First-principles data

r²SCAN-D4//ωB97X-D3(BJ) gives the gas-phase dissociative electron attachment e⁻ + SnMe2 → SnMe + CH3⁻ (remark: not checked against measurements) a 0 K thermochemical threshold energy of 2.29 eV.
CCSD(T)//ωB97X-D3(BJ) gives the gas-phase dissociative ionization e⁻ + GeH3(tBu) → GeH2(tBu)⁺ + H + 2 e⁻ (remark: not checked against measurements) a 0 K thermochemical threshold energy of 10.65 eV.
PBE0-D3(BJ)//ωB97X-D3(BJ) predicts that the MoCl(OH)⁺ + Cl + 2e⁻ channel in electron ionization of gaseous MoCl2(OH) (remark: not checked against measurements) has a 0 K thermochemical threshold energy of 12.04 eV.
ωB97M-V//ωB97X-D3(BJ) predicts that the MoCl⁺ + O + 2e⁻ channel in electron ionization of gaseous MoOCl (remark: not checked against measurements; unsure, as CCSD(T) disagrees) has a 0 K thermochemical threshold energy of 14.05 eV.